| Crystal | Symmetry | Case | Functional | Result |
|---|---|---|---|---|
| MnLa4OS6 | #186 | (11-20) facet | r2SCAN | surface energy 0.75 J/m² |
| CuLaBaSe3 | #62 | - | HSE06, with r²SCAN's spin-orbit correction | calculated band gap in the photodiode 1.88 eV |